Crystal  Space group  Case  Theory  Remark  Mean electron mass [electron masses]
Ge2SiN4  Pm  strained +1.2% in shear between [001] and [010]  PBE  -  0.35
ordered W0.75Mo0.25O3  I4mm  (001) biaxial strain, ε = -1.2%  PW91  doubtful: the gap is so narrow that the bands may be inverted  0.23